Calculated properties

| formula | space group | theory | worst-axis ρ0λ [×10⁻¹⁶ Ω m²] |
|---|---|---|---|
| SrAg8Te6 | R-3 | r²SCAN+rVV10 | 45.5 |
| BaPt2In9 | P6/mmm, No. 191 | DFT (r2SCAN) | 25.9 |